Calculated properties

r2SCAN meta-GGA run on C₂FeV₂ [No. 139] finished: volume = 9.9 Å³ per atom
r2SCAN+rVV10 run on Ag₃ScTe₅Zr [No. 11] finished: net magnetic moment = 0.00 μB per atom
r2SCAN meta-GGA run on Hf3BN5 [Pbam] finished: net magnetic moment = 0.00 μB per atom
HSE06 hybrid DFT run on CrRb₂Se₂ [No. 71] finished: volume = 31.2 Å³ per atom
r2SCAN meta-GGA run on AlSi₆ [No. 65] finished: formation energy = 0.03 eV per atom
r2SCAN+rVV10 run on BiHfO₅Y [No. 99] finished: volume = 16.8 Å³ per atom
an optimally tuned hybrid (PBE-based, with a spin-orbit correction) run on PbSr₃Te₄ [No. 221] finished: calculated excess of the least direct gap over the band gap, by the optimally tuned hybrid = 0.00 eV
r2SCAN meta-GGA run on LiPtSn [No. 194] finished: density = 10.21 g/cm³, energy above competing phases = -11 meV/atom, cohesive energy = 4.15 eV/atom, states at Fermi level = 0.30 per eV per atom
PBE0 run on NiO₄Te [No. 14] finished: net magnetic moment = 0.00 μB per atom
r2SCAN meta-GGA run on NaPdZn [No. 129] finished: volume = 21.7 Å³ per atom
DFT (PBEsol) run on Li3Co2Pt7Ga4 [P4/nmm] finished: bulk modulus = 181 GPa
r2SCAN+rVV10 run on Mg₃N₅PSi [No. 4] finished: volume = 10.7 Å³ per atom
r2SCAN meta-GGA run on Ir₄Mg₂RhY₂Zn₃ [No. 6] finished: net magnetic moment = 0.00 μB per atom
r2SCAN+U run on CrF₆W [No. 155] finished: volume = 12.9 Å³ per atom
DFT (PBEsol) run on CMn₂ [No. 58], (011) face finished: surface energy = 2.15 J/m²
r2SCAN+DMFT at 600 K with a fixed double counting, paramagnetic run on MoN₄Ti₃ [No. 221] finished: paramagnet's gap by DMFT = 0.0 eV, mass enhancement by DMFT = 1.23, electronic heat capacity coefficient γ by DMFT, per formula unit = 12.9 mJ/(mol K²), largest instantaneous local moment along one axis by DMFT = 1.69 μB, paramagnet's largest lasting local moment along one axis by DMFT = 0.28 μB